DFT results

Formula  Symmetry  System  Theory  Remark  Volume [Å³/atom]
LaZnGa$_2$ intermetallic  No. 123  -  SevenNet-0 (machine-learned potential)  -  22.3
AgPtCuAl  Pmmm  -  OFR2  -  14.2
cesium thallium niobium telluride (CsTl$_2$NbTe$_4$)  No. 121  -  AM05  -  39.9
La$_2$RhPd intermetallic  No. 123  -  DFT-LDA  -  22.1
Sb3AlPAs3  R3m  -  TM  doubtful: it relaxed to a cell whose proportions differ from the given one's by over 8%  31.1
In$_4$N$_2$PAs  No. 6  -  DFT-LDA  -  20.3
Ru$_2$PtNi intermetallic  No. 65  (100) plane strained biaxially by +0.8%  vdW-DF3-opt2  -  13.5
In4NSb3  P3m1  -  DFT (r2SCAN)  -  30.0